Calculations on HfIn2SiO7 (space group Cm, No. 8) (+0.8% strain applied along the [001] axis) with r2SCAN yield an energy relative to the unstrained cell of 0.244 meV/atom and a uniaxial stress, positive in tension of 0.869 GPa.
With GFN1-xTB (tight binding), we obtain for hcp Ru (space group P63/mmc) (+0.75% uniaxial strain along [11-20]) an energy relative to the unstrained cell of 1.004 meV/atom and a uniaxial stress, positive in tension of 2.624 GPa.
Calculations on Al3Co3Nb2 (space group P4mm, No. 99) (+2.25% strain along the [110] axis, no transverse cell relaxation) with PET-MAD-S 1.6 (machine-learned potential) yield an energy relative to the unstrained cell of 6.607 meV/atom and a uniaxial stress, positive in tension of 6.702 GPa.
Calculations on orthorhombic germanium monosulfide (space group Pnma, No. 62) ([100]–[010] shear strain: +5.4%) with rev-vdW-DF2 yield an energy relative to the unstrained cell of 3.690 meV/atom and a shear stress of 1.061 GPa.
Calculations on CoRuV6 (space group Pm-3, No. 200) (+1% strain applied along the [001] axis) with PET-OMat-S (machine-learned potential) yield an energy relative to the unstrained cell of 1.242 meV/atom and a uniaxial stress, positive in tension of 3.031 GPa.
Calculations on AlSiO3 (space group P-31m, No. 162) ((0001)-plane biaxial strain: +1.5%) with PET-MAD-S 1.6 (machine-learned potential) yield an energy relative to the unstrained cell of 6.314 meV/atom and a mean in-plane stress, positive in tension of 6.163 GPa.
With PET-OMAD-S (machine-learned potential), we obtain for γ-lithium phosphate (+3% biaxial strain in (010), no Poisson relaxation) an energy relative to the unstrained cell of 8.087 meV/atom and a mean in-plane stress, positive in tension of 4.163 GPa.
With SevenNet-l3i5 (machine-learned potential), we obtain for VFeCoGa (space group F-43m) (+1.6% uniaxial strain along [001]) an energy relative to the unstrained cell of 0.387 meV/atom and a uniaxial stress, positive in tension of 0.648 GPa.
Calculations on β-cristobalite SiO2 (space group I-42d) (+2.4% biaxial strain in the (100) plane, other dimensions held) with BKS (force field) (remark: doubtful) yield an energy relative to the unstrained cell of 22.78 meV/atom and a mean in-plane stress, positive in tension of 8.604 GPa.
With PET-OMat-S (machine-learned potential), we obtain for Mn2IrCo2PdGa2 (space group P-4m2) (+2.4% biaxial strain in the (001) plane) an energy relative to the unstrained cell of 8.547 meV/atom and a mean in-plane stress, positive in tension of 4.407 GPa.
Calculations on Ti4AlN3 (space group P63/mmc) (+1% biaxial strain in the (10-10) plane) with optPBE-vdW yield an energy relative to the unstrained cell of 2.773 meV/atom and a mean in-plane stress, positive in tension of 4.008 GPa.
With PET-MAD-S 1.6 (machine-learned potential), we obtain for TiTaNbHfC4 (space group P-1, No. 2) ((100)-plane biaxial strain: -2.4%) an energy relative to the unstrained cell of 20.12 meV/atom and a mean in-plane stress, positive in tension of -12.48 GPa.
With PBEsol, we obtain for Bi2RuKO6 (space group R3, No. 146) ((0001)-plane biaxial strain: -3.6%) (remark: doubtful) an energy relative to the unstrained cell of 22.30 meV/atom.
With MACE-MPA-0+D3(BJ) (machine-learned potential), we obtain for Tl4Ga3InSe8 (space group P3m1, No. 156) (+1% biaxial strain in (0001), no Poisson relaxation) an energy relative to the unstrained cell of 1.390 meV/atom and a mean in-plane stress, positive in tension of 0.771 GPa.
Calculations on rhombohedral barium bismuthate (space group R-3, No. 148) (-2% strain applied along the [0001] axis) with CHGNet 0.3.0 (machine-learned potential) yield an energy relative to the unstrained cell of 1.715 meV/atom and a uniaxial stress, positive in tension of -1.588 GPa.
With PET-OMAD-S (machine-learned potential), we obtain for Co2LiSbSe4 (space group I-42m, No. 121) ((001)-plane biaxial strain: -1.5%) an energy relative to the unstrained cell of 1.070 meV/atom and a mean in-plane stress, positive in tension of -0.498 GPa.